Simulation summary

r²SCAN+rVV10 predicts that tetragonal C3Ta2Zr(001) (space group I4/mmm, No. 139) (20.3 Å slab) has an electronic density of states near the Fermi level (within about 0.2 eV) of 0.326 states/eV per atom.
r²SCANh predicts that Zn-site Cd (next to 3 S and 1 Se) in hexagonal S2SeZn3 (space group P6_3mc, No. 186) (1 out of 24) has a calculated maximum gap around the Fermi energy of 2.796 eV and a calculated HOMO-LUMO energy gap ΔEHL of 2.796 eV.
r²SCAN+SOC predicts that monoclinic Ge5Si11 (space group Cm, No. 8) has a calculated maximum gap around the Fermi energy of 0.705 eV and a calculated HOMO-LUMO energy gap ΔEHL of 0.705 eV.
DFT (PBEsol) predicts that a neutral Ru antisite on the W site in cubic RuTa2W (space group Fm-3m, No. 225) (vs. pure elements, 32 atoms/cell) has a ΔEf of -0.27 eV.
HSE06 hybrid DFT gives a neutral F vacancy (site 3 of 3) in a sheet of Sn2HfF8 (33-atom cell) (remark: doubtful) an E_vac − E_CBM of 2.96 eV.
HSE06 hybrid DFT gives a (10-10)-oriented film of As2SSc3 (roughly 10 Å in thickness, a {211} face of the cubic parent, outermost scandium substituted with indium) an electronic density of states near the Fermi level (within about 0.2 eV) of 0.121 states/eV per atom.
optB88-vdW gives a neutral missing Na atom (site 1 of 2) in rhombohedral Cl6LiNa2Rh (space group R3, No. 146) (vs. pure elements, 30 atoms/cell) (remark: doubtful: it includes the strain energy of another functional's geometry) a ΔEf of 4.21 eV.
EV93 predicts that a sheet of WMoS3Se (space group Cm) (2 layers) (remark: doubtful) has an E_vac − E_CBM of 4.29 eV.
DFT (PBEsol) predicts that Ge substituting for Al in gamma′-Ni3Al (space group Pm-3m) (11.1% Ge) has an electronic density of states near the Fermi level (within about 0.4 eV) of 0.947 states/eV per atom, a degree of spin polarisation around EF of -21.47 %, a M_tot per cell of 5.467 μB and a maximum atom-resolved spin moment of 0.226 μB.
r²SCAN+rVV10 gives cubic CoCuInNb(110) (space group F-43m, No. 216) (8.7 Å slab) a surface energy of 2.08 J/m².
r²SCAN+rVV10 gives Rh-site Ru in rhombohedral BiF6Rh (space group R-3, No. 148) (1 out of 4) a M_tot per cell of 1 μB and a maximum atom-resolved spin moment of 0.729 μB.
r2SCAN meta-GGA gives tetragonal Ge2Sn(001) (space group I4_1/amd, No. 141) (13.5 Å film with H-terminated surfaces) a surface formation energy with respect to the bulk and H2 molecules of 0.502 J/m².
HSE06 hybrid DFT gives Mg-site Ca (next to 5 Mg, 8 Rh and 1 Sc) in tetragonal Mg4Rh5Sc (space group P4/mmm, No. 123) (1 out of 16) an electronic density of states near the Fermi level (within about 0.4 eV) of 0.342 states/eV per atom.
rev-vdW-DF2 gives Bi-site Pb in tetragonal BiInMg2 (space group P4/mmm, No. 123) (1 out of 8) an electronic density of states near the Fermi level (within about 0.4 eV) of 0.396 states/eV per atom.
r2SCAN meta-GGA gives the (11-20) surface of Nb2CSi (space group P63/mmc) (4.8 Å film) an electronic density of states near the Fermi level (within about 0.2 eV) of 0.354 states/eV per atom.
DFT (PBEsol) predicts that EuMg2SiGe (space group Cmcm) has a ΔEf of -0.46 eV atom⁻¹.